r2SCAN gives a sheet of GaTe an ionization energy of 5.54 eV. rSCAN predicts that a nanosheet of ordered GeS0.5Se1.5 (on the lattice of Sn2SSe3) (remark: doubtful) has an ionization energy of 6.72 eV.